compound & system & functional & remark & result \\
\hline
single gas-phase pair of neutral He and Co atoms & lowest state found, referenced to the free atoms & scalar-relativistic r2SCAN & not checked against measurements; r2SCAN's free Co atom has a configuration that isn't the lowest in CCSD(T) & interaction energy (0.45 Å apart) 162.5 eV; interaction energy (0.5 Å apart) 119.0 eV; interaction energy (0.6 Å apart) 67.42 eV; interaction energy (0.7 Å apart) 39.67 eV; interaction energy (0.8 Å apart) 23.50 eV; interaction energy (0.9 Å apart) 13.88 eV \\
an isolated pair of neutral Ru and Au atoms & lowest electronic state found, relative to the separate atoms & scalar-relativistic MP2 & not checked against measurements & interaction energy (1.5 Å apart) 26.06 eV; interaction energy (1.6 Å apart) 16.09 eV; interaction energy (1.8 Å apart) 5.318 eV; interaction energy (2 Å apart) 0.484 eV; interaction energy (2.2 Å apart) -1.572 eV; interaction energy (2.4 Å apart) -2.233 eV \\
single gas-phase pair of neutral Zr and Os atoms & lowest state found, referenced to the free atoms & scalar-relativistic CCSD(T) & not checked against measurements; lacks spin-orbit coupling, which matters here & interaction energy (1.1 Å apart) 133.3 eV; interaction energy (1.2 Å apart) 78.71 eV; interaction energy (1.6 Å apart) 3.222 eV; interaction energy (1.8 Å apart) -3.927 eV; interaction energy (2 Å apart) -5.730 eV \\
an isolated pair of neutral B and Zn atoms & lowest electronic state found, relative to the separate atoms & scalar-relativistic ωB97M-V & not checked against measurements & interaction energy (1.4 Å apart) 4.797 eV; interaction energy (1.5 Å apart) 3.082 eV; interaction energy (1.6 Å apart) 1.779 eV; interaction energy (1.8 Å apart) 0.383 eV; interaction energy (2 Å apart) -0.138 eV \\
single gas-phase pair of neutral B and Ar atoms & lowest state found, referenced to the free atoms & scalar-relativistic CCSD(T) & not checked against measurements & interaction energy (0.3 Å apart) 966.5 eV; interaction energy (0.35 Å apart) 673.0 eV; interaction energy (0.4 Å apart) 483.6 eV; interaction energy (0.45 Å apart) 359.0 eV; interaction energy (0.5 Å apart) 275.1 eV; interaction energy (0.6 Å apart) 174.0 eV \\
single gas-phase pair of neutral Li and Ba atoms & lowest state found, referenced to the free atoms & scalar-relativistic MP2 & not checked against measurements & interaction energy (2.6 Å apart) 1.081 eV; interaction energy (2.8 Å apart) 0.730 eV; interaction energy (3 Å apart) 0.392 eV \\
single gas-phase pair of neutral Ni and Rh atoms & lowest state found, referenced to the free atoms & scalar-relativistic MP2 & not checked against measurements & interaction energy (0.3 Å apart) 8033.9 eV; interaction energy (0.35 Å apart) 5397.1 eV; interaction energy (0.4 Å apart) 3739.4 eV; interaction energy (0.45 Å apart) 2674.8 eV; interaction energy (0.5 Å apart) 1964.9 eV; interaction energy (0.6 Å apart) 1031.8 eV \\
single gas-phase pair of neutral Zn and Se atoms & lowest state found, referenced to the free atoms & scalar-relativistic LDA & not checked against measurements & interaction energy (0.25 Å apart) 10351.2 eV; interaction energy (0.3 Å apart) 6818.5 eV; interaction energy (0.35 Å apart) 4493.9 eV; interaction energy (0.4 Å apart) 3087.0 eV; interaction energy (0.45 Å apart) 2210.9 eV; interaction energy (0.5 Å apart) 1612.2 eV \\
single gas-phase pair of neutral Sc and Pb atoms & lowest state found, referenced to the free atoms & scalar-relativistic CCSD(T) & not checked against measurements; lacks spin-orbit coupling, which matters here & interaction energy (1.6 Å apart) 19.01 eV; interaction energy (1.8 Å apart) 8.157 eV; interaction energy (2 Å apart) 3.059 eV; interaction energy (2.2 Å apart) 0.706 eV; interaction energy (2.4 Å apart) -0.545 eV; interaction energy (2.6 Å apart) -1.203 eV \\
an isolated pair of neutral Ca and Co atoms & lowest electronic state found, relative to the separate atoms & scalar-relativistic CCSD(T) & not checked against measurements & interaction energy (0.5 Å apart) 1021.2 eV; interaction energy (0.6 Å apart) 536.2 eV; interaction energy (0.7 Å apart) 288.9 eV; interaction energy (0.8 Å apart) 164.1 eV; interaction energy (0.9 Å apart) 97.66 eV; interaction energy (1 Å apart) 59.67 eV \\
an isolated pair of neutral Nb and Tl atoms & lowest electronic state found, relative to the separate atoms & scalar-relativistic Hartree-Fock & not checked against measurements; lacks spin-orbit coupling, which matters here & interaction energy (1.1 Å apart) 185.8 eV; interaction energy (1.2 Å apart) 124.1 eV; interaction energy (1.3 Å apart) 84.66 eV; interaction energy (1.4 Å apart) 58.46 eV; interaction energy (1.5 Å apart) 40.70 eV; interaction energy (1.6 Å apart) 28.46 eV \\
an isolated pair of neutral K and Cd atoms & lowest electronic state found, relative to the separate atoms & scalar-relativistic MP2 & not checked against measurements & interaction energy (1.3 Å apart) 44.38 eV; interaction energy (1.4 Å apart) 31.11 eV; interaction energy (1.5 Å apart) 22.09 eV; interaction energy (1.6 Å apart) 15.92 eV; interaction energy (1.8 Å apart) 8.697 eV; interaction energy (2 Å apart) 4.964 eV \\
single gas-phase pair of neutral Zr and Cd atoms & lowest state found, referenced to the free atoms & scalar-relativistic CCSD(T) & not checked against measurements & interaction energy (0.45 Å apart) 3807.3 eV; interaction energy (0.5 Å apart) 2787.4 eV; interaction energy (0.6 Å apart) 1603.1 eV; interaction energy (0.7 Å apart) 957.7 eV; interaction energy (0.8 Å apart) 569.1 eV; interaction energy (0.9 Å apart) 344.4 eV \\
single gas-phase pair of neutral Sb and Ba atoms & lowest state found, referenced to the free atoms & scalar-relativistic r2SCAN & not checked against measurements & interaction energy (0.35 Å apart) 10140.3 eV; interaction energy (0.4 Å apart) 7086.9 eV; interaction energy (0.45 Å apart) 5079.4 eV; interaction energy (0.5 Å apart) 3734.6 eV; interaction energy (0.6 Å apart) 2065.0 eV; interaction energy (0.7 Å apart) 1235.5 eV \\
single gas-phase pair of neutral Kr and Sn atoms & lowest state found, referenced to the free atoms & scalar-relativistic r2SCAN & not checked against measurements & interaction energy (2.2 Å apart) 2.395 eV; interaction energy (2.4 Å apart) 1.030 eV; interaction energy (2.6 Å apart) 0.381 eV; interaction energy (2.8 Å apart) 0.087 eV; interaction energy (3 Å apart) -0.034 eV; interaction energy (3.25 Å apart) -0.075 eV \\
single gas-phase pair of neutral Be and Br atoms & lowest state found, referenced to the free atoms & scalar-relativistic Hartree-Fock & not checked against measurements & interaction energy (0.35 Å apart) 859.8 eV; interaction energy (0.4 Å apart) 627.2 eV; interaction energy (0.45 Å apart) 458.5 eV; interaction energy (0.5 Å apart) 338.9 eV; interaction energy (0.6 Å apart) 195.1 eV; interaction energy (0.7 Å apart) 120.7 eV \\
single gas-phase pair of neutral Si and Cr atoms & lowest state found, referenced to the free atoms & scalar-relativistic MP2 & not checked against measurements; less sure, as one determinant describes the pair poorly & interaction energy (0.7 Å apart) 267.5 eV \\
single gas-phase pair of neutral Ar and As atoms & lowest state found, referenced to the free atoms & scalar-relativistic MP2 & not checked against measurements & interaction energy (0.9 Å apart) 162.2 eV; interaction energy (1 Å apart) 109.4 eV; interaction energy (1.1 Å apart) 73.48 eV; interaction energy (1.2 Å apart) 49.12 eV; interaction energy (1.3 Å apart) 32.89 eV; interaction energy (1.4 Å apart) 22.20 eV \\
an isolated pair of neutral O and Te atoms & lowest electronic state found, relative to the separate atoms & scalar-relativistic ωB97M-V & not checked against measurements & interaction energy (1.1 Å apart) 39.80 eV; interaction energy (1.2 Å apart) 21.32 eV; interaction energy (1.3 Å apart) 9.965 eV; interaction energy (1.4 Å apart) 3.195 eV; interaction energy (1.5 Å apart) -0.682 eV; interaction energy (1.6 Å apart) -2.750 eV \\
single gas-phase pair of neutral Ag and Ir atoms & lowest state found, referenced to the free atoms & scalar-relativistic LDA & not checked against measurements & interaction energy (0.9 Å apart) 428.8 eV; interaction energy (1 Å apart) 262.7 eV \\
single gas-phase pair of neutral Ca and Ru atoms & lowest state found, referenced to the free atoms & scalar-relativistic MP2 & not checked against measurements; less sure, as one determinant describes the pair poorly & interaction energy (2 Å apart) -0.695 eV \\
an isolated pair of neutral W and Re atoms & lowest electronic state found, relative to the separate atoms & scalar-relativistic LDA & not checked against measurements & interaction energy (1 Å apart) 264.8 eV \\
an isolated pair of neutral As and La atoms & lowest electronic state found, relative to the separate atoms & scalar-relativistic PBE0 & not checked against measurements & interaction energy (1.3 Å apart) 65.39 eV; interaction energy (1.4 Å apart) 43.49 eV; interaction energy (1.5 Å apart) 28.42 eV; interaction energy (1.6 Å apart) 17.88 eV; interaction energy (1.8 Å apart) 5.554 eV; interaction energy (2 Å apart) -0.214 eV \\
single gas-phase pair of neutral Be and Rb atoms & lowest state found, referenced to the free atoms & scalar-relativistic MP2 & not checked against measurements & interaction energy (0.8 Å apart) 94.95 eV; interaction energy (0.9 Å apart) 64.74 eV; interaction energy (1 Å apart) 44.32 eV; interaction energy (1.1 Å apart) 30.53 eV; interaction energy (1.2 Å apart) 21.34 eV; interaction energy (1.3 Å apart) 15.23 eV \\
isolated neutral Ba–Ba diatomic system & lowest state found, referenced to the free atoms & scalar-relativistic r2SCAN & not checked against measurements & interaction energy (0.8 Å apart) 808.6 eV; interaction energy (0.9 Å apart) 522.9 eV; interaction energy (1 Å apart) 350.4 eV; interaction energy (1.1 Å apart) 244.4 eV; interaction energy (1.2 Å apart) 175.1 eV; interaction energy (1.3 Å apart) 127.2 eV \\
single gas-phase pair of neutral S and Cs atoms & lowest state found, referenced to the free atoms & scalar-relativistic MP2 & not checked against measurements & interaction energy (0.4 Å apart) 2880.0 eV; interaction energy (0.45 Å apart) 2097.2 eV; interaction energy (0.5 Å apart) 1576.9 eV; interaction energy (0.6 Å apart) 935.9 eV; interaction energy (0.7 Å apart) 567.3 eV; interaction energy (0.8 Å apart) 364.6 eV \\
single gas-phase pair of neutral Be and Ir atoms & lowest state found, referenced to the free atoms & scalar-relativistic ωB97M-V & not checked against measurements & interaction energy (0.15 Å apart) 8966.3 eV; interaction energy (0.2 Å apart) 4942.0 eV; interaction energy (0.25 Å apart) 3017.3 eV; interaction energy (0.3 Å apart) 1977.9 eV; interaction energy (0.35 Å apart) 1348.2 eV; interaction energy (0.4 Å apart) 940.9 eV \\
single gas-phase pair of neutral C and Mn atoms & lowest state found, referenced to the free atoms & scalar-relativistic ωB97M-V & not checked against measurements & interaction energy (0.35 Å apart) 884.3 eV; interaction energy (0.4 Å apart) 634.7 eV; interaction energy (0.45 Å apart) 465.4 eV; interaction energy (0.5 Å apart) 342.0 eV; interaction energy (0.6 Å apart) 183.3 eV; interaction energy (0.7 Å apart) 99.49 eV \\
an isolated pair of neutral Ge and Xe atoms & lowest electronic state found, relative to the separate atoms & scalar-relativistic LDA & not checked against measurements & interaction energy (0.7 Å apart) 829.8 eV; interaction energy (0.8 Å apart) 504.3 eV; interaction energy (0.9 Å apart) 310.6 eV; interaction energy (1 Å apart) 197.7 eV; interaction energy (1.1 Å apart) 130.4 eV; interaction energy (1.2 Å apart) 88.25 eV \\
an isolated pair of neutral Ne and Nb atoms & lowest electronic state found, relative to the separate atoms & scalar-relativistic PBE0 & not checked against measurements & interaction energy (1.1 Å apart) 44.51 eV; interaction energy (1.2 Å apart) 29.99 eV; interaction energy (1.3 Å apart) 20.04 eV; interaction energy (1.4 Å apart) 13.17 eV; interaction energy (1.5 Å apart) 8.500 eV; interaction energy (1.6 Å apart) 5.357 eV \\
isolated neutral Ti–Ti diatomic system & lowest state found, referenced to the free atoms & scalar-relativistic LDA & not checked against measurements & interaction energy (0.5 Å apart) 932.7 eV; interaction energy (0.6 Å apart) 528.7 eV; interaction energy (0.7 Å apart) 285.5 eV; interaction energy (0.8 Å apart) 162.0 eV; interaction energy (0.9 Å apart) 99.93 eV; interaction energy (1 Å apart) 59.47 eV \\
single gas-phase pair of neutral Al and Kr atoms & lowest state found, referenced to the free atoms & scalar-relativistic r2SCAN & not checked against measurements & interaction energy (1.1 Å apart) 68.99 eV; interaction energy (1.2 Å apart) 48.47 eV; interaction energy (1.3 Å apart) 33.81 eV; interaction energy (1.4 Å apart) 23.47 eV; interaction energy (1.5 Å apart) 16.28 eV; interaction energy (1.6 Å apart) 11.33 eV \\